First-principles data

DFT (r2SCAN) predicts that a F interstitial defect in molybdenum mononitride [Pnma] (lowest-energy site, F coordinated by 3 Mo and 4 N, host N pushed off lattice sites) has a d$_{min}$(F-Mo) of 2.01 angstrom, a d$_{min}$(F-N) of 2.06 angstrom and a distance from F to the nearest ideal N lattice site (vacant) of 0.92 angstrom.